Computed values

We ran PET-OMat-S (machine-learned potential) on MoNbCN [R3m] and found that its C44 is 109.5 GPa, its Hill-averaged Poisson ratio is 0.311, its aggregate compressional wave velocity V_P is 7.000 km/s, its speed of sound (shear waves, polycrystal) is 3.669 km/s and its θ_D from elastic constants is 550.6 K.
When RhTiZr2 [P4/mmm] is calculated with r²SCAN+rVV10, the calculated electronic band gap is 0.00 eV.
We ran DFT (r2SCAN) on AlPt4Ti [Cmmm] (ε_biax = +3% in the (001) plane) and found that its V/N is 15.3 A^3/atom.
We ran DFT (PBEsol) on IrPdTi2La [I4mm] and found that its formation enthalpy is -0.61 eV atom⁻¹.
We ran DFT-LDA on InB3N4 [Cm] (remark: doubtful) and found that its harmonic average of the effective mass of holes over crystal directions is 0.924 m0.
We ran DFT-LDA on NbSnS2Se2 [P-6m2] (at 0.5 GPa) and found that its average DOS within approximately ±0.2 eV of the Fermi level is 0.579 states/eV per atom.
We ran optB88-vdW on Ni2SrAs2 [I4/mmm] ((100) biaxial strain, ε_∥ = +3%, ε_⊥ = 0) and found that its average DOS within approximately ±0.2 eV of the Fermi level is 0.662 states/eV per atom, its E_strained − E_unstrained is 15.28 meV per atom and its mean in-plane normal stress in the tension-positive convention is 4.193 GPa.
We ran hybrid DFT (HSE06) on Al4RhIr [C2/m] and found that its average DOS within approximately ±0.2 eV of the Fermi level is 0.146 states/eV per atom, its polycrystalline shear modulus in the Voigt-Reuss-Hill approximation is 120.8 GPa, its Young's modulus E in the Hill approximation is 297.9 GPa, its Hill-averaged Poisson ratio is 0.233, its aggregate compressional wave velocity V_P is 6.577 km/s and its speed of sound (shear waves, polycrystal) is 3.881 km/s.
We ran DFT (r2SCAN) on Lu2Si2O7 [Fd-3m] and found that its harmonic average of the effective mass of holes over crystal directions is 1.346 m0.
When ordered In0.25Ga0.75P0.75Sb0.25 [P3m1] is calculated with optPBE-vdW, the incompressibility is 58 GPa.
We ran hybrid DFT (HSE06) on GaAgSc [P-6m2] (+1.5% [1-100] uniaxial strain, lateral dimensions fixed) and found that its lowest optical phonon frequency at Γ (imaginary shown as negative) is 92.95 cm⁻¹.
When ScLiCs2Cl6 [P-3m1] (lattice fixed to that of Cs2LiAlCl6) is calculated with DFT (r2SCAN), the lowest optical phonon frequency at Γ (imaginary shown as negative) is 44.51 cm⁻¹, the mean electronic dielectric constant ε_∞ is 2.890, the n_avg (long-wavelength limit, mean over directions) is 1.700 and the birefringence (n_e − n_o) is 0.020.
We ran DFT (PBEsol) on LiCu [Pm-3m] (remark: without LO-TO splitting) and found that its highest Γ-point phonon frequency is 399 cm⁻¹.
We ran PET-OMat-S+D3(BJ) (machine-learned potential) on TiYBr2Cl4 [P1] and found that its incompressibility is 13 GPa.
When ordered In0.125Ga0.875Se0.75S0.25 [P3m1] (ε_[11-20] = -2%, uniaxial) is calculated with r²SCAN+D3(BJ) (remark: without LO-TO splitting), the highest Γ-point phonon frequency is 334 cm⁻¹.
We ran DFT (r2SCAN) on AlGaSb2O8 [P2] (-1% biaxial strain in the (001) plane) and found that its longest O–neighbour distance in the first coordination sphere is 2.051 Å and its out-of-plane strain normal to (001) is 0.707 %.
When Nb4B2SnS [P-6m2] is calculated with DFT (PBEsol), the intrinsic resistivity at 300 K is 19.8 uOhm cm.
We ran AM05 on InPdTiMg [P4mm] and found that its formation enthalpy is -0.39 eV atom⁻¹.
We ran r²SCAN0 on AlZnPSe [R3m] (ε_biax = +2.4% in the (0001) plane) and found that its calculated E_g (direct) is 3.783 eV.
When Hf2RhNi [P4/mmm] is calculated with hybrid DFT (HSE06), the lowest optical phonon frequency at Γ (imaginary shown as negative) is 69.86 cm⁻¹.
When Fe2CoPtNi2 [P4mm] (-1.6% biaxial strain in the (110) plane) is calculated with DFT (PBEsol), the net spin moment is 1.43 μB/atom.
When Na8SF6 [R-3] (lattice fixed to that of Ag8SF6) is calculated with hybrid DFT (HSE06) (remark: without LO-TO splitting), the highest Γ-point phonon frequency is 323 cm⁻¹.
We ran r²SCAN+D3(BJ) on orthorhombic SiS2 [Ibam] (+3.6% shear strain between [100] and [010]) and found that its E_strained − E_unstrained is 1.108 meV per atom and its shear stress σ_s is 0.410 GPa.
When ordered Sn0.5Ge0.5MoO4 [Imm2] is calculated with MACE-MPA-0 (machine-learned potential) (remark: not the ground state), the incompressibility is 202 GPa.